DFT results

| Formula | Case | Theory | Remark | Shortest bond length Si-O [Å] | Longest bond length Si-O [Å] | Bond length Si-N (to the adsorbate) [Å] |
|---|---|---|---|---|---|---|
| dried amorphous SiO2 surface with strained, exposed Si and a free OH density of 1.4 nm⁻² | surface Si atom (bonded to 4 O, and to N of the adsorbate; 1.4 Å below the adsorbate-free surface's top heavy atom) beside intact adsorbed Zr(NMe2)4, at a coverage of 0.69/nm² | r2SCAN+rVV10 | one small patch, and a learned potential made the glass; the surface is metastable, as it has a lower form | 1.67 | 1.94 | 1.84 |